Simulation summary

At the binary-encounter-Bethe (BEB) theory on G0W0 levels//ωB97X-D3(BJ) level, gaseous SnH3(SiMe3) (name: trihydrido(trimethylsilyl)tin) (remark: not checked against measurements) shows a Maxwell-averaged electron ionisation rate coefficient ⟨σv⟩ at T_e = 2 eV of 5.5e-16 m³/s, a Maxwell-averaged electron ionisation rate coefficient ⟨σv⟩ at T_e = 3 eV of 4.5e-15 m³/s, a Maxwell-averaged electron ionisation rate coefficient ⟨σv⟩ at T_e = 5 eV of 2.9e-14 m³/s and a Maxwell-averaged electron ionisation rate coefficient ⟨σv⟩ at T_e = 10 eV of 1.4e-13 m³/s.

According to DFT-r2SCAN, Co_Si at a 60-degree perfect dislocation in silicon in Fd-3m (Burgers vector 1/2⟨110⟩, line along ⟨110⟩, glide plane (111), core structure: glide set, with a 5/7 ring and its core atoms paired along the line, one defect per 15.4 Å of line) (remark: this method missed its lab check) has an E_b to the dislocation (q = 0, E_b > 0 attractive) of 1.48 eV.

At the HSE06-D3(BJ) on r2SCAN+rVV10 geometries level, a bilayer of PtSSe (S-Pt-Se from the bottom) on GaS midway between AbbA BcA and AbbA CaB stacking (sites lettered from the bottom, anions in capitals, strained to a common lattice) (remark: not checked against measurements) shows an out-of-plane potential difference (top minus bottom, in vacuum) of 669.2 mV.

At the harmonic transition-state theory on rev-vdW-DF2 level, CH3OH* → CH3* + OH* on C6H6-precovered Mo(110) (1.7 C6H6/nm²) (1.75 nm² cell) (remark: this method missed its lab check on clean surfaces' barriers; the program warned about an electronic state; any barrier to entering the layer is left out) shows a log10 γ (reaction probability per gas-phase collision with the surface, no blocking by the layer, 300 °C) of -3.9.

According to optB88-vdW on rev-vdW-DF2 geometries, an ordered monolayer of the phosphonic acid C10H6F17O3P (R-PO(OH)2 → RPO3* + H2, R = 1H,1H,2H,2H-perfluorodecyl) on bare Rh(111) (2.68 molecules per nm², 1 per cell) (remark: not checked against measurements) has an average reaction energy per adsorbate (uncoated surface and gas as reference, negative = favourable) of -1.99 eV.

According to DFT-r2SCAN, monoclinic ZrO2, space group P21/c, anion-doped with carbon (3.12% of anion sites) and containing 3.12% compensating oxygen vacancies (stress-free, Zr32C2O60 cell) (remark: not checked against measurements) has an energy relative to the polar o-phase (Pca2_1) of -41.8 meV per formula unit.

According to PBE0-D3(BJ)/SMD//B3LYP-D4, the oxidation of the Ge–Ge bond in the germanium cluster model GeH2(GeH3)–GeH3 by HO2⁻ in aqueous solution (1 further explicit water, etchant at 1 mol/L, one-step oxidation) (remark: this method missed its lab check; with so few waters the separated reactants lie too high, so the etchant seems too reactive) has a Gibbs free energy of the reactant complex relative to the separated reactants at 25 °C of 27.2 kJ/mol, a transition-state Gibbs free energy relative to separated reactants, formation of 2 Ge-O bonds with Ge-Ge and O-O cleavage at 25 °C of 98.6 kJ/mol and a ΔG(separated reactants → product complex) at 25 °C of -307.7 kJ/mol.

At the DFT-r2SCAN level, Zn2SnO4 (P4122) with W on 3.12% of the Zn sites (7.7×10²⁰ cm⁻³) (periodic array of neutral dopants, site beside 6 O, at the undoped r2SCAN lattice, site symmetry 2, no spin-orbit coupling) (remark: not checked against measurements) shows an E_F relative to the CB edge (undoped host, equal number of excess electrons, jellium countercharge) of 0.969 eV.

At the r2SCAN ΔSCF on r2SCAN+rVV10 geometries level, an O atom (bonded to C and Nb; one of 5 alike) of intact adsorbed Nb(OEt)5 on (101) face of alpha-cristobalite SiO2 carrying 4.9 hydroxyls per square nanometre as single silanols (coverage 0.61 per nm²) (remark: not checked against measurements) shows a core-level O 1s binding-energy shift (relative to O bonded to C and Nb in gaseous Nb(OEt)5) of -0.21 eV and an initial-state part of the O 1s shift (relative to O bonded to C and Nb in gaseous Nb(OEt)5) of 0.33 eV.

According to rev-vdW-DF2, O2* dissociation to 2 O* on Ru(10-15) + 1.2 dmbd/nm² (1.69 nm² cell, dmbd: 2,3-dimethylbutadiene) (remark: this method missed its lab check on clean surfaces' barriers; any barrier to entering the layer is left out) has a TS energy vs. gas-phase reactant of -2.89 eV.

At the LAK on r2SCAN geometries level, an O atom (bonded to 3 In and 1 Ga; 3.48 Å from the defect) at an O vacancy with one H 2.7 Å away (charge -1; as H on metal; the missing O was bonded to 1 In and 2 Ga; the metals nearest to the vacant site are Ga at 0.8 Å, In at 2.3 Å, Ga at 2.8 Å, Ga at 3.2 Å and Ga at 3.5 Å) in amorphous In-Ga oxide (In:Ga = 1:2) (remark: such values missed their lab check; a learned potential made the glass; metals trap two of the electrons, and in HSE06 such forms are almost never as stable as charge +1) shows a C_Q (e²qQ/h) of ¹⁷O of 2.03 MHz.

At the LAK on r2SCAN geometries level, a Ga atom (bonded to 4 O; 3.39 Å from the defect) at an O vacancy holding two H (charge +2; as one H on metal and a hydroxyl; the missing O was bonded to 1 Ga and 3 Zn; nearest metals Ga at 1.6 Å, Zn at 2.1 Å, Zn at 2.1 Å, Zn at 2.6 Å and In at 3.4 Å) in amorphous In-Ga-Zn oxide (In:Ga:Zn = 1:3:6) (remark: such values missed their lab check; a learned potential made the glass) shows a ⁷¹Ga quadrupole coupling C_Q (eQV_zz/h) of -19.3 MHz.